DFT results

LDA predicts that Sc2AlN3 in I4/mmm, no. 139 (biaxially strained by +2.4% in the (110) plane) has an average volume per atom of 10.5 Å^3/atom.